Simulation summary

| Compound | Space group | System | Method | Remark | Migration volume across (001) [Å^3] | ν* (Vineyard) for the hop across (001) [THz] | ν_imag at the saddle point, in magnitude, across (001) [THz] |
|---|---|---|---|---|---|---|---|
| AlAu | P2_1/m | aluminum self-interstitial, cell with β = 92° | r²SCAN | not checked against measurements; a lower path may exist; the path runs obliquely to this direction | 4.4 | 2.4 | 2.7 |